compound, symmetry, method, L*, a* (CIELAB colour), yellowness (b*), C*ab
Au2MgPd3, "P-62m, no. 189", DFT-r2SCAN, 80, 1, 1, 2
Ga3Ti2Zn3, "Pmmm, no. 47", DFT-r2SCAN, 77, -3, 2, 3
Ag2Mg2Y, "P-3m1, no. 164", DFT-r2SCAN, 79, 1, 4, 5
Ga2MgPd2Y, "P-3m1, no. 164", DFT-r2SCAN, 84, 4, 27, 28
PaFeAsN, P4/nmm, DFT-r2SCAN, 69, 9, 7, 11
AsHfNi, "Pnma, no. 62", DFT-r2SCAN, 75, 1, 3, 3
YZr2In, P4/mmm, DFT-r2SCAN, 82, 1, 8, 8
LaHg2, P6/mmm, DFT-r2SCAN, 81, 2, 14, 14
Ti4SnP2S, P-6m2, DFT-r2SCAN, 75, 1, 4, 5
Al6CuRu5, "Immm, no. 71", DFT-r2SCAN, 72, 0.00, 1, 1
Ca5Pd6Sr, "Immm, no. 71", DFT-r2SCAN, 84, 1, 16, 16
Al2AuPd8, "C2/m, no. 12", DFT-r2SCAN, 82, 1, 5, 5